formula & space group & system & theory & formation energy [eV] \\
\hline
Cu$_7$GaAl$_4$ & P-1 & neutral antisite Ga on the Al sublattice (GaAl) (next to 4 Al and 8 Cu), relative to the pure elements, supercell of 24 atoms & r2SCAN+D3(BJ)-ATM & 0.30 \\